the reaction Al(Me-amd)(CH3)* → Al(CH3)* + Me-amd* on Al/Ir-terminated IrAl(110), Me-amd: N,N'-dimethylacetamidinate / rev-vdW-DF2 (remark: the saddle has no imaginary mode on a rigid slab) / d(Al–N) at the transition state for the bond being cleaved 3.04 Å / transition-state net Bader charge of the adsorbate 0.61 e / change in forward activation energy on including zero-point energy 0.01 eV